Computed values

Compound, Symmetry, Case, Theory, Result
Ga2Al3BN2As4, No. 8, -, PET-MAD-S 1.6 (machine-learned potential), θ_D from the mean sound velocity 419.3 K
MnSeF, No. 156, -, LDA, net magnetization 1.33 Bohr magnetons per atom
MgPbSn4Se6, No. 10, +3.6% shear deformation between [001] and [010], r2SCAN, energy relative to the unstrained structure 4.245 meV per atom; τ_shear 1.412 GPa
half-Heusler ZrPtSn, -, under uniaxial strain of -3% in the [001] direction, PBEsol, energy relative to the unstrained structure 10.29 meV per atom; σ_uniaxial (tensile > 0) -5.132 GPa